| formula | case | method | remark | solute-induced change in the work of separation per solute atom in the Rice-Wang model, solute on the Mo side after fracture (negative = embrittling) [eV] |
|---|---|---|---|---|
| Mn at the Mo/SiO2 coincidence phase boundary, (110) plane of Mo against the O-terminated (0001) plane of α-quartz SiO2 | areal solute density 1/1.19 nm⁻², commensurate 17:6 surface cells, θ = 4.7°, ε(SiO2) = -0.9%, -4.3% | PBEsol | the same calculation in r2SCAN missed its lab check; an idealized interface, with no sites tried inside the SiO2; the partner has distorted; the conductor would break within itself first; the fracture surfaces are metastable; the bare oxygen-rich face may have a lower form | 0.15 |